DFT results

- LiCu₂F₅ (No. 63): r²SCAN calculated band gap 1.42 eV
- ordered CdSe₀.₈S₀.₂ (No. 156): HSE calculated band gap 1.57 eV
- CaWO₄ (No. 13): DD-r2SCANH with spin-orbit coupling calculated band gap 6.04 eV
- Tm₃Ag₃Sb₄ (No. 220): HSE (remark: 4f levels left out) calculated band gap 0.97 eV